Calculated properties

At the r²SCAN+rVV10 level, TlPaI6 (C2/m) shows a volume per atom of 45.9 Å^3/atom.
According to r²SCAN with HSE06 band edges, a P_S center in rock-salt calcium monosulfide (in the growth regime where the defect forms most readily) has a defect formation energy at mid-gap of 1.01 eV.
According to r2SCAN, the (113) facet of triclinic Zr13S24 (P-1, No. 2) (top layer Zr7S12, then Zr6S12) has a work function φ of 4.59 eV.
According to r2SCAN, a random alloy of Cu2Cd0.25Mn0.75SiS4 (Pmn21) has a volume per atom of 18.6 Å^3/atom.
According to HSE06, a Va_Zr center in rhombohedral Sr2Zr7O16 (R-3, No. 148) (crystallographic site 18f, atomic coordinates (0.0, 0.37, 0.89)) has a charge-state transition level (+/-) referenced to the VBM of 1.65 eV and a charge-state transition level (+/-) under the CBM of 4.02 eV.
According to r²SCAN with HSE06 band edges, La on Ca's site in CaZr(SO4)3 (R3c) (in the growth that favours it most) (remark: further charges may be stable) has a defect formation energy at mid-gap of 0.21 eV.
At the r²SCAN+rVV10 level, a neutral P vacancy in Ba4SiP4 (P-43n) (site 24i at 0.1 0.35 0.61, P-rich) shows an E_form of 2.94 eV.
According to r2SCAN, the (100) facet of orthorhombic Na2MgCl4 (Pbam, No. 55) (top layer Cl, then Cl and Na, from the bulk band edges) has an ionization potential of 7.82 eV.
According to r2SCAN, the (0001) facet of rhombohedral PdZrF6 (R-3, No. 148) (top layer half a layer of Pd, then 3 F) has a γ_surf of 0.48 J m-2.
According to r2SCAN, the (211) facet of tetragonal La5Sn3 (I4/mcm, No. 140) (top layer La, then La) has a mean of the two principal surface stresses (tension positive) of 0.9 N/m.
At the r²SCAN+rVV10 level, the (001) surface of Tl3BiCl6 (P42/m) (ending in 2 Cl over Tl3BiCl2, from the bulk band edges) shows an ionization potential of 7.01 eV.
According to r2SCAN, the (0001) facet of rhombohedral YRh4Ga2Al (R-3m, No. 166) (top layer Y, then Rh) has a work function φ of 2.37 eV.